Simulation summary

| Formula | Space group | Method | Result |
|---|---|---|---|
| Ca4SbNSe | Cmcm | r2SCAN+rVV10 | stiffness matrix element C$_{44}$ 29.9 GPa; stiffness matrix element C$_{55}$ 52.0 GPa; stiffness matrix element C$_{66}$ 28.8 GPa |
| RuCo$_{2}$Nb | P4/mmm, #123 | r²SCAN | stiffness matrix element C$_{11}$ 306 GPa; stiffness matrix element C$_{12}$ 164 GPa; stiffness matrix element C$_{13}$ 158 GPa; stiffness matrix element C$_{33}$ 319 GPa; stiffness matrix element C$_{44}$ 167 GPa; stiffness matrix element C$_{66}$ 133 GPa |
| MgV$_{4}$O$_{20}$P$_{4}$ | P$\bar{1}$, #2 | r2SCAN+U | stiffness matrix element C$_{44}$ 86.7 GPa; stiffness matrix element C$_{55}$ 61.5 GPa; stiffness matrix element C$_{66}$ 77.9 GPa; stiffness matrix element C$_{14}$ -12.6 GPa; stiffness matrix element C$_{15}$ 20.0 GPa; stiffness matrix element C$_{16}$ -3.8 GPa |
| Ag$_{2}$OF$_{3}$ | P$\bar{1}$, #2 | r2SCAN+rVV10 | stiffness matrix element C$_{24}$ -9.9 GPa; stiffness matrix element C$_{25}$ 3.1 GPa; stiffness matrix element C$_{26}$ 10.5 GPa; stiffness matrix element C$_{34}$ -11.0 GPa; stiffness matrix element C$_{35}$ 3.9 GPa; stiffness matrix element C$_{36}$ 2.4 GPa |
| PdSc$_{3}$S | Cmcm, #63 | r²SCAN | stiffness matrix element C$_{11}$ 153 GPa; stiffness matrix element C$_{12}$ 73.8 GPa; stiffness matrix element C$_{13}$ 48.6 GPa; stiffness matrix element C$_{22}$ 131 GPa; stiffness matrix element C$_{23}$ 68.7 GPa; stiffness matrix element C$_{33}$ 154 GPa |
| Pt$_{4}$Ru$_{5}$ | I4/mmm, #139 | r²SCAN | stiffness matrix element C$_{11}$ 531 GPa; stiffness matrix element C$_{12}$ 170 GPa; stiffness matrix element C$_{13}$ 209 GPa; stiffness matrix element C$_{33}$ 494 GPa; stiffness matrix element C$_{44}$ 197 GPa; stiffness matrix element C$_{66}$ 142 GPa |
| Zn6Ga2Al | P-1 | r²SCAN | stiffness matrix element C$_{44}$ 44.0 GPa; stiffness matrix element C$_{55}$ 14.0 GPa; stiffness matrix element C$_{66}$ 43.3 GPa; stiffness matrix element C$_{14}$ 18.4 GPa; stiffness matrix element C$_{15}$ -1.0 GPa; stiffness matrix element C$_{16}$ 0.7 GPa |
| monoclinic CdCs$_{2}$I$_{4}$ | P2$_{1}$/m, #11 | r2SCAN+rVV10 | stiffness matrix element C$_{11}$ 17.3 GPa; stiffness matrix element C$_{12}$ 4.7 GPa; stiffness matrix element C$_{13}$ 7.6 GPa; stiffness matrix element C$_{22}$ 20.1 GPa; stiffness matrix element C$_{23}$ 5.5 GPa; stiffness matrix element C$_{33}$ 22.7 GPa |